DFT results

With r2SCAN+rVV10, we obtain for a lone Mo adatom on stepped Os(0001) at the B step (triangular microfacet) a total-energy difference, adatom at the base of the step minus adatom on the terrace of -0.687 eV.

With GGA-PBEsol, we obtain for a lone Al adatom on stepped Re(0001) at the B step (triangular microfacet) a total-energy difference, adatom at the base of the step minus adatom on the terrace of -0.702 eV.

Calculations on a single Ru atom adsorbed at a close-packed step of V(110) with r2SCAN+rVV10 yield a total-energy difference, adatom at the base of the step minus adatom on the terrace of -0.500 eV.

With GGA-PBEsol, we obtain for a lone Nb adatom on stepped Al(111) at the B step (triangular microfacet) (remark: the adatom is metastable, as it's lower once it enters or rearranges the surface; the adatom is partly embedded, or the surface buckles under it) a total-energy difference, adatom at the base of the step minus adatom on the terrace of -1.545 eV.

With r2SCAN+rVV10, we obtain for a lone Nb adatom on stepped Ru(0001) at the B step (triangular microfacet) (remark: the slab's magnetism may be an artefact) a total-energy difference, adatom at the base of the step minus adatom on the terrace of -0.699 eV.

Calculations on a single Hf adatom at a type-A step edge (square microfacet) of Pt(111) with RPBE (remark: the adatom is metastable, as it's lower once it enters or rearranges the surface) yield a total-energy difference, adatom at the base of the step minus adatom on the terrace of -1.372 eV.

With r2SCAN+rVV10, we obtain for a single Pd atom adsorbed at a close-packed step of Ni(100) a total-energy difference, adatom at the base of the step minus adatom on the terrace of -0.376 eV.

Calculations on a single Ru adatom at a type-A step edge (square microfacet) of Hf(0001) with GGA-PBEsol yield a total-energy difference, adatom at the base of the step minus adatom on the terrace of -1.117 eV.

With r2SCAN+rVV10, we obtain for a lone Sn adatom on stepped Ag(111) at the B step (triangular microfacet) (remark: the adatom is metastable, as it's lower once it enters or rearranges the surface) a total-energy difference, adatom at the base of the step minus adatom on the terrace of -0.704 eV.

With r2SCAN+rVV10, we obtain for a lone Al adatom on stepped Rh(111) at the B step (triangular microfacet) (remark: the slab's magnetism may be an artefact) a total-energy difference, adatom at the base of the step minus adatom on the terrace of -0.880 eV.

With RPBE, we obtain for a single In adatom at an A step (with a square microfacet) of Ir(111) a total-energy difference, adatom at the base of the step minus adatom on the terrace of -0.893 eV.

With RPBE, we obtain for a single Pd adatom at a close-packed step of fcc Co(100) a total-energy difference, adatom at the base of the step minus adatom on the terrace of -0.308 eV.

Calculations on a lone Mo adatom on stepped Pd(111) at the B step (triangular microfacet) with GGA-PBEsol (remark: the adatom is metastable, as it's lower once it enters or rearranges the surface; the program warned about an electronic state; functionals disagree on its spin) yield a total-energy difference, adatom at the base of the step minus adatom on the terrace of -1.508 eV.

Calculations on a single Mo adatom at an A step (with a square microfacet) of Au(111) with r2SCAN+rVV10 (remark: the adatom is metastable, as it's lower once it enters or rearranges the surface) yield a total-energy difference, adatom at the base of the step minus adatom on the terrace of -0.968 eV.